| crystal | symmetry | system | theory | result | experiment |
|---|---|---|---|---|---|
| TiCu | P-6m2 | - | DFT-r2SCAN | lattice parameter a 2.693 Å; c lattice constant 4.522 Å; ρ 6.515 g/cc; mean distance to the closest neighbouring atom 2.693 Å; minimum first-shell distance around Ti 2.693 Å; longest center-to-vertex distance in the Ti coordination polyhedron 2.744 Å | TiCu (amorphous): density 6.25 g/cm³ |
| Mg2SnSiN4 | I-4 | -0.8% uniaxial strain along [001] | DFT-PBE | lattice parameter a 4.757 Å; c lattice constant 8.817 Å; ρ 4.185 g/cc; mean distance to the closest neighbouring atom 1.897 Å; minimum first-shell distance around Mg 2.089 Å; longest center-to-vertex distance in the Mg coordination polyhedron 2.135 Å | - |
| Y2RhZn | P4/mmm | - | DFT-PBE | lattice parameter a 3.505 Å; c lattice constant 7.005 Å; ρ 6.678 g/cc; mean distance to the closest neighbouring atom 3.012 Å; minimum first-shell distance around Y 2.990 Å; longest center-to-vertex distance in the Y coordination polyhedron 3.662 Å | - |
| PbSn4S5 | I4/mmm | - | DFT-PBEsol | lattice parameter a 4.084 Å; c lattice constant 28.89 Å; ρ 5.807 g/cc; mean distance to the closest neighbouring atom 2.843 Å | PbSn4S5 (montesite): density 5.66 g/cm³ (natural, massive; species status uncertain) |
| VPtTe4 | P2/m | -1.2% biaxial strain in the (001) plane | DFT-PBEsol | lattice parameter a 5.632 Å; unit-cell parameter b 3.782 Å; c lattice constant 6.934 Å; ρ 8.507 g/cc; mean distance to the closest neighbouring atom 2.681 Å; minimum first-shell distance around V 2.683 Å | - |
| CoPtPdNi | Pm | +0.5% biaxial strain in the (001) plane | DFT-PBEsol | lattice parameter a 5.348 Å; unit-cell parameter b 2.673 Å; c lattice constant 7.651 Å; ρ 13.58 g/cc; mean distance to the closest neighbouring atom 2.589 Å; minimum first-shell distance around Ni 2.581 Å | - |
| RuFe2Ni | P4/mmm | - | DFT-PBEsol | lattice parameter a 2.980 Å; c lattice constant 5.197 Å; ρ 9.769 g/cc; mean distance to the closest neighbouring atom 2.443 Å; minimum first-shell distance around Ru 2.526 Å; longest center-to-vertex distance in the Ru coordination polyhedron 2.599 Å | - |
| K2CdCrF7 | Imma | - | PBE+U | lattice parameter a 7.872 Å; unit-cell parameter b 11.16 Å; c lattice constant 8.292 Å | - |